Computed values

Calculations on the Pd(111)/Li$_2$O(110) interface with r2SCAN+rVV10 yield a film–substrate separation of 2.28 angstrom. With r2SCAN+rVV10 with HSE06 band edges, we obtain for Pb(001) on AlN(10−10) (wurtzite structure) an n-type Schottky barrier of 2.88 eV. Calculations on LaCrO3 (100) (Pnma) on a ZnSe (110) (F-43m) substrate with r2SCAN+rVV10 with HSE06 band edges yield a barrier height for holes going from LaCrO$_3$ to ZnSe of -1.50 eV and a barrier height for electrons going from ZnSe to LaCrO$_3$ of 0.57 eV. Calculations on a Ca$_3$BN$_3$(110)/HfS$_2$(0001) junction with r2SCAN+rVV10 yield an ideal work of separation (W$_{sep}$) of 0.69 J m⁻², a shortest distance across the interface of 2.90 angstrom and a potential step due to the interface dipole of -2.61 eV. With r2SCAN+rVV10, we obtain for a BaMoO$_4$(001)/AgIn$_5$Se$_8$(001) junction an ideal work of separation (W$_{sep}$) of 0.43 J m⁻², a shortest distance across the interface of 2.49 angstrom and a potential step due to the interface dipole of -0.12 eV. With r2SCAN+rVV10, we obtain for F-43m ScAuSn(110) on I4/mmm Sr2TiO4(001) an ideal work of separation (W$_{sep}$) of 1.24 J m⁻², a shortest distance across the interface of 1.88 angstrom and a potential step due to the interface dipole of 3.14 eV. Calculations on CdTe/InSb on InSb(110) with HSE06 + spin-orbit coupling (remark: this method failed a lab check: barrier for electrons) yield a barrier height for electrons going from CdTe to InSb of -0.481 eV. Calculations on NiRe in contact with a-ZrO$_2$ with r2SCAN (remark: a learned potential made the glass) yield a metal work function after separation from the dielectric of 4.481 eV and a work per unit area to separate the interface without relaxation of 2.218 J m⁻². Calculations on the Co(0001)/HfSiO$_4$(101) interface with r2SCAN+rVV10 with HSE06 band edges yield an n-type Schottky barrier of 3.75 eV. With r2SCAN with hybrid band edges, we obtain for amorphous Ga0.9Sc0.1O1.5 on GaN (remark: a learned potential made the glass; this method failed a lab check: barrier for electrons) a conduction band offset (barrier for electrons) of 0.612 eV. Calculations on Fm-3m LaTe(100) on Pmc21 ScAlN2(010) [wurtzite (10-10)] with r2SCAN+rVV10 yield a shortest distance across the interface of 2.64 angstrom and a potential step due to the interface dipole of 0.94 eV. With r2SCAN+rVV10, we obtain for a Nb$_4$N$_5$(100)/AlNbO$_4$(001) junction (remark: this method failed a lab check: work of separation) an ideal work of separation (W$_{sep}$) of 1.05 J m⁻². Calculations on Re deposited on Ga$_2$AsSb(110) with r2SCAN yield a specific interface energy γ$_i$ of 1.36 J m⁻². Calculations on amorphous SiO$_2$/largely crystalline HfO$_2$ with a layer of Sn-Y oxide containing 75% Sn and 25% Y with r2SCAN (remark: a learned potential made the glass) yield a threshold voltage shift ΔV$_{th}$ of -0.056 V, a change in thickness on adding the layer of 2.720 angstrom and an energy per cation with respect to the bulk crystalline oxide of 0.579 eV. Calculations on substitutional As on the Ge site at the GeO$_2$/Ge(111) interface (1.79×10¹⁴ atoms/cm²) with HSE06 (remark: a nearly equal site gives another shift; an idealized interface; this method failed its lab check) yield a segregation energy relative to bulk germanium of -0.08 eV. Calculations on a hexagonal GaN(11$\bar{2}$0)/RuP$_2$(010) junction with r2SCAN+rVV10 yield an ideal work of separation (W$_{sep}$) of 2.05 J m⁻², a shortest distance across the interface of 1.70 angstrom and a potential step due to the interface dipole of -0.48 eV. Calculations on the Ti(0001)/β-gallia-structured Ga$_2$O$_3$(100) interface with r2SCAN+rVV10 with HSE06 band edges (remark: the interface didn't stay intact) yield an n-type Schottky barrier of 0.33 eV. Calculations on Fm-3m YB12(100) on Pca21 CoAsS(010) with r2SCAN+rVV10 yield a shortest distance across the interface of 1.92 angstrom and a potential step due to the interface dipole of -1.26 eV. Calculations on a PrH$_2$(111)/HfSiO$_4$(100) junction with r2SCAN+rVV10 yield a shortest distance across the interface of 1.93 angstrom and a potential step due to the interface dipole of -0.15 eV. Calculations on crystalline MoOs on amorphous HfO2 with r2SCAN (remark: a learned potential made the glass; this method failed its lab check) yield a metal gate effective work function of 4.253 eV. Calculations on an InP(110)/ZnSiAs$_2$(101) junction with r2SCAN+rVV10 yield an ideal work of separation (W$_{sep}$) of 0.94 J m⁻², a shortest distance across the interface of 2.24 angstrom and a potential step due to the interface dipole of 0.05 eV. Calculations on Be deposited on Cd$_2$SeTe(001) with r2SCAN yield a specific interface energy γ$_i$ of 1.57 J m⁻². With r2SCAN with HSE06 band edges, we obtain for PdSi on Si(111), with segregated O (remark: this method failed its lab check) an n-type Schottky barrier of 0.68 eV and a p-type Schottky barrier of 0.44 eV. With r2SCAN+rVV10, we obtain for a CrSb(0001)/BaSiO$_3$(001) junction (remark: this method failed a lab check: work of separation) an ideal work of separation (W$_{sep}$) of 0.93 J m⁻².